Calculations on Ta2NbCo9 (No. 166) with DFT (r2SCAN) yield a calculated band-gap energy of 0.00 eV.

Calculations on Tl3In2O5(OH)5 (No. 31) with r²SCAN+rVV10 yield a compression modulus of 121 GPa.